Computed values

* 3-atom aluminum cluster supported on monolayer HfS2 in the 1T phase, before reaction with the surface: PBEsol (remark: the same calculation in r2SCAN+rVV10 missed its lab check; the heaped form may be barely stable, or a saddle; the flat form isn't level) ΔE(upright or heaped − flat-lying) 0.39 eV
* a 6-atom Co cluster on bare monoclinic WO3(001), unreacted with the surface: rev-vdW-DF2 (remark: the same calculation in r2SCAN+rVV10 missed its lab check; may include a change of the surface itself; an atom lies within the surface; the flat form isn't level) ΔE(upright or heaped − flat-lying) -0.89 eV
* Fe_3 cluster supported on bare rutile TiO2(110), before reaction with the surface: rev-vdW-DF2 (remark: the same calculation in r2SCAN+rVV10 missed its lab check; depends on the slab's thickness) ΔE(upright or heaped − flat-lying) 0.43 eV
* cluster of 6 Mo atoms on the bare (010) surface of α-MoO3, before reaction with the surface: PBEsol (remark: the same calculation in r2SCAN+rVV10 missed its lab check; an atom lies within the surface; a larger cell may hold a lower, longer shape) ΔE(upright or heaped − flat-lying) -0.58 eV
* a 2-atom Nb cluster on α-cristobalite SiO2(101) with 4.9 single silanols per nm², unreacted with the surface: rev-vdW-DF2 (remark: the same calculation in r2SCAN+rVV10 missed its lab check; rests on an intact structure that is metastable against reacting with the surface) ΔE(upright or heaped − flat-lying) 0.18 eV
* 5-atom Ni nanocluster on β-Si3N4(10-10) whose surface holds 4.5 NH2 and 4.5 NH per nm², before reaction with the surface: PBEsol (remark: the same calculation in r2SCAN+rVV10 missed its lab check; an atom lies within the surface; rests on an intact structure that is metastable against reacting with the surface; the program warned about an electronic state; the flat form isn't level) ΔE(upright or heaped − flat-lying) -1.19 eV
* a 6-atom Re cluster on bare θ-TaN(0001), ending in Ta, unreacted with the surface: PBEsol (remark: the same calculation in r2SCAN+rVV10 missed its lab check; a larger cell may hold a lower, longer shape) ΔE(upright or heaped − flat-lying) 1.38 eV
* supported Zn_6 cluster on a single layer of WS2, before reaction with the surface: RPA@PBEsol//r2SCAN+rVV10 (remark: a larger cell may hold a lower, longer shape; not checked against measurements; its convergence wasn't tested) ΔE(upright or heaped − flat-lying) 0.21 eV
* 5-atom Mg cluster on clean Si(100), p(2×2) asymmetric-dimer reconstruction, before reaction with the surface: r2SCAN+rVV10 (remark: this method missed its lab check; an atom lies within the surface) ΔE(upright or heaped − flat-lying) 0.98 eV
* 6-atom Fe cluster on the Mo(110) surface, before reaction with the surface: r2SCAN+rVV10 (remark: this method missed its lab check) ΔE(upright or heaped − flat-lying) 1.11 eV